Computed values

With ωB97X-D3(BJ), we obtain for the pre-reaction complex of the gas-phase oxidative addition RuCl4 + H2O → RuH(OH)Cl4 (singlet) an oxygen–hydrogen distance for the bond that the reaction cleaves of 0.97 Å, a Mayer bond order of the O–H bond broken in the reaction of 0.95, a Ru–O distance (bond formed in the reaction) of 2.23 Å, a Ru-O Mayer bond order (bond formed by the reaction) of 0.36, a Ru–H distance (bond formed in the reaction) of 2.67 Å and a Ru-H Mayer bond order (bond formed by the reaction) of 0.00.
Calculations on the gas-phase oxidative addition Mo(EtCp)2 + CH3OH → MoH(CH3O)(EtCp)2 with ωB97X-D3(BJ) yield an O···H separation in the product after cleavage of this bond of 2.42 Å, a BO_Mayer(O–H) of the broken bond in the product of 0.00, a Mo-O distance in the product (new bond) of 2.03 Å, a Mayer bond order of the product's new molybdenum–oxygen bond of 0.72, a Mo-H distance in the product (new bond) of 1.65 Å and a Mayer bond order of the product's new molybdenum–hydrogen bond of 0.86.